- InSnSb in Pnma: r2SCAN+rVV10 median-to-maximum ratio of the plasma frequencies along the three principal axes 0.86, planar-surface α_s 17 %, T_vis (daylight, 200 nm thick film) 0.00 %, LSPR quality factor −ε′/ε″ (λ = 555 nm) 1.27, power reflection coefficient at 555 nm 80 %, 555 nm reflectivity contrast between light polarizations 3 points
- Ba7Bi3O2 in I4/mmm: r2SCAN median-to-maximum ratio of the plasma frequencies along the three principal axes 1, planar-surface α_s 70 %, T_vis (daylight, 10 nm thick film) 47 %, LSPR quality factor −ε′/ε″ (λ = 633 nm) 0.00, power reflection coefficient at 633 nm 30 %, 633 nm reflectivity contrast between light polarizations 3 points
- La3Y2Bi3 in P63/mcm: r2SCAN+rVV10 median-to-maximum ratio of the plasma frequencies along the three principal axes 0.59, planar-surface α_s 55 %, T_vis (daylight, 10 nm thick film) 39 %, LSPR quality factor −ε′/ε″ (λ = 633 nm) 0.00, power reflection coefficient at 633 nm 40 %, 633 nm reflectivity contrast between light polarizations 5 points
- Mn3Co4Ge6 in Cmm2: r2SCAN median-to-maximum ratio of the plasma frequencies along the three principal axes 0.52, planar-surface α_s 45 %, T_vis (daylight, 200 nm thick film) 0.00 %, LSPR quality factor −ε′/ε″ (λ = 555 nm) 0.00, power reflection coefficient at 555 nm 50 %, 555 nm reflectivity contrast between light polarizations 13 points
- YFe2Si2 in I4/mmm: r2SCAN+rVV10 median-to-maximum ratio of the plasma frequencies along the three principal axes 0.73, planar-surface α_s 48 %, T_vis (daylight, 10 nm thick film) 32 %, LSPR quality factor −ε′/ε″ (λ = 633 nm) 0.00, power reflection coefficient at 633 nm 47 %, 633 nm reflectivity contrast between light polarizations 7 points
- HfNi2Si3 in I4/mmm: r2SCAN median-to-maximum ratio of the plasma frequencies along the three principal axes 1, planar-surface α_s 47 %, T_vis (daylight, 10 nm thick film) 21 %, LSPR quality factor −ε′/ε″ (λ = 300 nm) 0.00, power reflection coefficient at 300 nm 46 %, 300 nm reflectivity contrast between light polarizations 2 points
- Cr5B3 in I4/mcm: r2SCAN median-to-maximum ratio of the plasma frequencies along the three principal axes 0.90, planar-surface α_s 37 %, T_vis (daylight, 10 nm thick film) 22 %, LSPR quality factor −ε′/ε″ (λ = 350 nm) 0.00, power reflection coefficient at 350 nm 53 %, 350 nm reflectivity contrast between light polarizations 3 points
- Ti3Ni4P4 in Pm: r2SCAN (remark: only rough, in a semimetal) median-to-maximum ratio of the plasma frequencies along the three principal axes 0.86